Simulation summary

Task: estimate the GGA-PBEsol result for neutral Rh on the Fe site in SrFeRhAs2 (space group I-4m2) (25-atom cell, from the pure elements).
Answer: formation energy E_f -0.78 eV